We ran HSE06 on half-Heusler RhMnSb and found that its net moment is 1.3 μB per atom. Measurements on RhMnSb (F-43m) find a saturation moment per atom of 1.21 μB (C1_b half-Heusler).

We ran r²SCAN+rVV10 on the (11-20) surface plane of trigonal Al3Cu2Co (P3m1, No. 156) (8.2 Å film) and found that its net moment is 0.2 μB per atom.

We ran r²SCAN+rVV10 on CoPd4 (C2/m) (remark: doubtful: the cells may be in different spin or electronic states, so their differences needn't come from the stated change) and found that its net moment is 0.7 μB per atom.

We ran HSE06 on a thin film exposing the (100) face of Co3W (about 8 Å thick ({0001} on the underlying hexagonal axes), with Ir for the outermost Co) and found that its net moment is 0.6 μB per atom.

When CrNiRh2 (P4/mmm) is calculated with PBEsol, the net moment is 0.2 μB per atom.

We ran r2SCAN on triclinic SnCuF6 (P-1, No. 2) and found that its net moment is 0.1 μB per atom.

We ran BEEF-vdW on the (110) surface plane of tetragonal Al4InCo5 (P4/mmm, No. 123) (4.0 Å film) and found that its net moment is 0.4 μB per atom.

When tetragonal MoSmO4 (I41/amd, No. 141) is calculated with HSE06, the net moment is 1.0 μB per atom.

When orthorhombic Al6RhNi2Co2Ru (Pmm2, No. 25) is calculated with SCAN, the net moment is 0.1 μB per atom.

When the (100) surface of YMnVSi2 (I-4m2) (7.6 Å film) is calculated with PBEsol (remark: doubtful), the net moment is 0.1 μB per atom.

When the (010) surface plane of orthorhombic NiCo (Pnma, No. 62) (7.9 Å film) is calculated with HSE06, the net moment is 1.4 μB per atom.

When monoclinic SmRbC2O6 (C2/c, No. 15) is calculated with PBEsol, the net moment is 0.5 μB per atom.

We ran r2SCAN on L12 trinickel aluminide and found that its net moment is 0.2 μB per atom. As measured, it has a saturation moment per atom of 0.0575 μB (L12).

We ran HSE06 on a (001) film of Pd6NiAl2 (about 12 Å thick ({110} on the underlying tetragonal axes), with Mg for the outermost Al) and found that its net moment is 0.2 μB per atom.

We ran r2SCAN on a thin film exposing the (010) face of Co2FeB (about 10 Å thick, with Ni for the outermost Co) and found that its net moment is 1.2 μB per atom.

We ran PBEsol+SOC on tetragonal neodymium oxybromide (P4/nmm, No. 129) (remark: doubtful: the differences between the cells may be largely numerical noise or rounding) and found that its net moment is 1.0 μB per atom.

We ran HSE06 on trigonal Cu2UAs2 (P-3m1, No. 164) and found that its net moment is 0.4 μB per atom.

We ran HSE06 on hexagonal Cd2Pr (P6/mmm, No. 191) and found that its net moment is 1.0 μB per atom.

We ran BEEF-vdW on monoclinic Ni2PtPdFe2Co2 (P2/m, No. 10) and found that its net moment is 1.4 μB per atom.

When the (001) surface plane of monoclinic FeAs4 (C2/m, No. 12) (4.6 Å film) is calculated with HSE06, the net moment is 0.4 μB per atom.

When the (100) surface of Ni5Ge (C2/m) (14.7 Å film) is calculated with PBEsol, the net moment is 0.2 μB per atom.

We ran r²SCAN+rVV10 on the (100) surface plane of tetragonal PdCo6 (I4/mmm, No. 139) (3.8 Å film) and found that its net moment is 1.8 μB per atom.

We ran PBEsol on InMnF3 (Ama2) (remark: not the ground state; doubtful: it relaxed to a cell whose proportions differ from the given one's by over 8%) and found that its net moment is 1.0 μB per atom.

When the (10-11) surface of Rh2Co3 (R-3m) (4.5 Å film) is calculated with r2SCAN, the net moment is 1.7 μB per atom.